First-principles data

At the PBE0-D3(BJ)//ωB97X-D3(BJ) level, the gas-phase DI channel e⁻ + CCl2I2 → 2e⁻ + CCl2I⁺ + I shows a reaction threshold energy from thermochemistry at 0 K of 9.34 eV.
At the r2SCAN+rVV10//rev-vdW-DF2 level, amidinate ligand transfer to the Ru(0001) surface (AlH2(Me-amd)* → AlH2* + Me-amd*) (Me-amd: N,N'-dimethylacetamidinate) (remark: this method puts whole depositions too far uphill) shows an energy change of the surface reaction, each species adsorbed on its own of 0.30 eV.